DFT results

Within ωB97M-V//PBE0-D3(BJ), the gas-phase reaction InCl2 → InCl + Cl (remark: not checked against measurements) is found to have a bond-breaking enthalpy at 298 K of 185.8 kJ/mol, a G(products) − G(reactants) at 298 K and 1 bar of 155 kJ/mol, a G(products) − G(reactants) at 500 K and 1 bar of 134 kJ/mol and a G(products) − G(reactants) at 700 K and 1 bar of 112 kJ/mol.
tetragonal (P42/nmc) Hf0.5Zr0.5O2 with Sm on 6.25% of the cation sites and compensating vacancies on 1.56% of the O sites (stress-free, one quasi-random Hf15Zr15Sm2O63 cell) was studied in r²SCAN+rVV10 (remark: the tetragonal cell is distorted, and is tetragonal only on average), where its volumetric mass density equals 8.228 g/cm3 and its effective infrared-active mode frequency equals 229 cm^-1.